{"formula": "Na4PaO5", "sg": "I4/m", "xc": "DFT (r2SCAN)", "L* value": 44, "color coordinate a*": -1, "CIE b*": 3, "CIELAB chroma C*": 3}
{"formula": "Mn6OF11", "sg": "Amm2", "xc": "hybrid DFT (HSE06)", "calculated VBM–CBM gap [eV]": 0.00}